RuCo3 (space group Cmmm) by RPBE => density of states within about 0.2 eV of the Fermi level 1.409 states/eV per atom, mean Fermi velocity 2.617 10⁵ m/s, spin polarisation near the Fermi level -41.48 %, largest spin moment on one atom 1.858 μB
Al2Cu (space group #71) by MACE-MPA-0 (machine-learned potential) => formation energy -0.1 eV per atom; vs experimental value: Al2Cu (θ, I4/mcm): formation enthalpy = -40.2 kJ/mol
YTe3 (space group #63), +3% [010]/[001] shear strain by PBE+D3(BJ) => mean distance to the nearest neighbour 3.088 Å, shortest distance from Te to its first shell of neighbours 3.023 Å, longest distance from Te to its first shell of neighbours 3.294 Å
InGaSe2, sheet, +1.5% biaxial strain in its plane by r2SCAN (remark: doubtful) => ionization energy 6.2 eV
AlNbP2Cl2 (space group #10) by PBE+D3(BJ) => formation energy -0.5 eV per atom
InGa3Se3S (space group #156), +1.5% [11-20]/[0001] shear strain by PBE0@PBE => calculated smallest direct gap 1.958 eV
ordered Na0.6Li0.4Cl (space group #12) by r2SCAN (remark: doubtful: it includes the strain energy of another functional's geometry) => formation energy -2.1 eV per atom
TiO2 (space group #152) by GFN1-xTB (tight binding) => energy relative to the P6222 structure 0.00 meV/atom
RuCo2NiSi8 (space group #12), +2% (100) biaxial strain by PBEsol => calculated band gap 0.0 eV
TiNb3Ru4 (space group P4/mmm), -3.6% biaxial strain in the (001) plane, other dimensions held by PBEsol => density of states within about 0.2 eV of the Fermi level 1.067 states/eV per atom
HgCuAs (space group #129), external pressure of 1.5 GPa by PBE => density of states within about 0.2 eV of the Fermi level 0.339 states/eV per atom
PtNiSi (space group #216), external pressure of 5 GPa by LDA => volume 14 Å³ per atom
Sn3Se4S2, 2D sheet, ΔL/L_0 = +2% along the in-plane direction orthogonal to a shortest lattice vector, other dimensions clamped by PBE => hole mass (harmonic mean over directions) 0.470 m_e, energy relative to the unstrained cell 3.041 meV/atom, uniaxial stress, positive in tension 1.153 N/m
Sr2GaTaO6 (space group #87) by PBEsol => lowest optical phonon at the zone centre (negative if imaginary) 13.05 cm⁻¹, mean electronic relative permittivity 4.561, long-wavelength refractive index (mean over directions) 2.136, birefringence (extraordinary less ordinary index) 0.015
CdMnS2 (space group Cm), +2.4% uniaxial strain along [100] by PBEsol => lattice constant a 7.118 Å, lattice constant b 11.92 Å, lattice constant c 6.499 Å, density 4.183 g/cm³, mean distance to the nearest neighbour 2.424 Å, shortest distance from Cd to its first shell of neighbours 2.526 Å
Cs2Co3O4 (space group #15) by PBE+U => magnetic moment 0.0 μB per atom